When calcite-type VBO3 is calculated with DFT-r2SCAN, the shear modulus G is 94 GPa and the E-modulus is 244 GPa.
We ran DFT-r2SCAN on B2 CaCd [Pm-3m] and found that its average volume per atom is 27.8 Å³/atom.
When Zr2CAs [P6_3/mmc] is calculated with the RPA on the rivals' mixture (on r2SCAN's orbitals), the ΔE_RPA relative to the competing phase mixture is 15 meV per atom.
We ran DFT-r2SCAN on La2MnPd9 [P4/mmm] and found that its bulk modulus K is 128 GPa.